Computed values

Q: What does r2SCAN on r2SCAN+rVV10 geometries give for a surface Ge atom (bonded to 2 Ge, and to O of the adsorbate; 0.8 Å below the adsorbate-free surface's top heavy atom) beside reacted N2O (split into N2 (with no bond to the surface) and O (on Ge)) on bare Ge(100), with buckled dimers (p(2×2)) (coverage 0.78 per nm²) (remark: other products may be lower)?
A: The Bader charge of Ge (ground state) is 0.74 e.